DFT results

Formula  Space group  Functional  Atomic volume [A^3/atom]
Al₃₉HfN₄₀  Cm, no. 8  r²SCAN  10.5